Cd3ZnS2Te2 (11-20) surface (P3m1, trigonal), thickness t = 8.5 Å; N12-SX; ionization potential: 5.90 eV
Pb4CdS5 (110) surface (I4, tetragonal), thickness t = 19.4 Å; TM; electron affinity: 3.22 eV
Ru2Rh3Pt4 (100) surface (C2/m, monoclinic), thickness t = 10.9 Å; r²SCAN; density of states within about 0.2 eV of the Fermi level: 1.414 states/eV per atom
Sr2PtPd3Ga4 (P-4m2, tetragonal), neutral platinum on the gallium site (Pt_Ga) (site 1 of 3), 30-atom simulation cell, with respect to the elemental phases; PET-OMat-S (machine-learned potential); formation energy: 0.21 eV
Nb3AlC2N2 (P3m1, trigonal), neutral aluminum on the niobium site (Al_Nb) (next to 1 C and 3 N), supercell size: 32 atoms; HSE12; density of states within about 0.4 eV of the Fermi level: 0.193 states/eV per atom
MnPt2Zn8 (010) surface (Immm, orthorhombic), thickness t = 7.0 Å; GGA-PBEsol (remark: not the ground state); magnetic moment: 0.34 μB/atom
La2ZnN2 (I4/mmm, tetragonal), gallium incorporated on the zinc sublattice (Ga_Zn), on 1 of 5 sublattice sites; r²SCAN; substitution energy: -0.56 eV
LaAt3 (Cmcm, orthorhombic), freestanding sheet, 1-layer; DFT-LDA; calculated band gap: 1.70 eV
Mn2Fe5 (P-1); HSE12s; calculated band gap: 0.00 eV
Ag2CuSnTe4 (I-42m); GGA-PBEsol; calculated band gap: 0.00 eV
Hf3AuCu2Zn3 (P-62m, hexagonal); MACE-MPA-0 (machine-learned potential) (remark: doubtful: it relaxed to a cell whose proportions differ from the given one's by over 8%); formation energy: -0.26 eV/atom
Cs2Sb (Pnma, orthorhombic); PET-MAD-S 1.6+D3(BJ) (machine-learned potential); formation energy: -0.59 eV/atom
BaCuSi (11-20) surface (P-6m2, hexagonal), thickness t = 6.2 Å; AM05; density of states within about 0.2 eV of the Fermi level: 0.660 states/eV per atom
CuIn2AsTe2 (I-4m2, tetragonal); GGA-PBEsol (remark: without LO-TO splitting); highest zone-center phonon: 207 cm-1
BaZn2 (Imma, orthorhombic); r²SCAN (remark: doubtful: it includes the strain energy of another functional's geometry); formation energy: -0.19 eV/atom
Li2La4AgAuO4Se4 (I-42m, tetragonal); HSE; volume: 19.4 Å³/atom
L12 CrPt3 (Pm-3m), Ca substituting for Cr, 1 in 8; r2SCAN+rVV10; density of states within about 0.4 eV of the Fermi level: 1.081 states/eV per atom; spin polarisation near the Fermi level: 44.86 %; largest spin moment on one atom: 3.161 μB
Mo5Ag (P2/m), (100) surface, 10.7 Å film; r²SCAN; density of states within about 0.2 eV of the Fermi level: 0.746 states/eV per atom
SrMg2PtIn (I4mm, tetragonal), neutral magnesium on the platinum site (Mg_Pt), 25-atom simulation cell, with respect to the elemental phases; SevenNet-l3i5 (machine-learned potential); formation energy: 2.32 eV
Y3PtAl3Ge2 (P-62m, hexagonal); r2SCAN-L (remark: doubtful: it includes the strain energy of another functional's geometry); formation energy: -0.92 eV/atom
La4Ni3Pb4 (R3), neutral Ni-on-La antisite (7-fold site), 33-atom cell; DFT-LDA; density of states within about 0.4 eV of the Fermi level: 0.746 states/eV per atom
Pu2Rh2In (P4/mbm, tetragonal); PET-OMat-S (machine-learned potential); formation energy: -0.56 eV/atom
RbCrS2O8 (P-3, trigonal); r2SCAN+rVV10; largest spin moment on one atom: 2.565 μB
Ru5Si3 (P63/mcm, hexagonal), neutral hydrogen interstitial (H_i), Ru-rich limit, 32-atom supercell; r²SCAN; formation energy: 0.03 eV
VRu4Si3 (P4/mmm); GGA-PBEsol; volume: 12.5 Å³/atom
Y3Ag3Ga8 (C2/m, monoclinic), zirconium incorporated on the yttrium sublattice (Zr_Y) (17-fold site), on 1 of 6 sublattice sites; r²SCAN; density of states within about 0.4 eV of the Fermi level: 0.309 states/eV per atom
HfZr2S2Te3Se (Cm, monoclinic); TM (remark: doubtful: it includes the strain energy of another functional's geometry); energy of mixing from HfZr2S2Se4 and HfZr2S2Te4 in the Cm structure: 4.951 meV/atom
KGeH3 (P21/m, monoclinic); r²SCAN; formation energy: -0.18 eV/atom
CsRbCd2Sb2 (P4mm, tetragonal); r²SCAN; volume: 36.1 Å³/atom
Nb3AsSe3 (P63/m), Pb substituting for As, 1 in 4; GGA-PBEsol; density of states within about 0.4 eV of the Fermi level: 0.452 states/eV per atom
TaW4Mo5 (101) surface (P4/mmm, tetragonal), thickness t = 6.2 Å; GGA-PBEsol; surface energy: 3.87 J/m2
PdCr2Te4 (I41/amd, tetragonal), neutral tellurium on the chromium site (Te_Cr), supercell size: 28 atoms; r²SCAN; density of states within about 0.4 eV of the Fermi level: 0.473 states/eV per atom; spin polarisation near the Fermi level: 4.12 %; net spin moment of the cell: 18.79 μB; largest spin moment on one atom: 3.181 μB